First-principles data

[r2SCAN+rVV10] amorphous SiO2 bearing 4.1 OH groups per square nanometer, Al atom (in AlCl; bonded to Cl, and to 3 O of the surface) of the adsorbed product of the step O-H* + O-AlMeCl* → (O)2AlCl* + CH4 (earlier: AlMe2Cl monomer binds at O-H and loses Me as CH4), adsorption density 0.69 nm⁻² (remark: one small patch, and a learned potential made the glass; the surface is metastable, as it has a lower form; the product may have lower forms): bond length Al-Cl = 2.11 Å, shortest bond length Al-O (to the surface) = 1.73 Å, longest bond length Al-O (to the surface) = 1.98 Å, height above the adsorbate-free surface's top heavy atom = -0.3 Å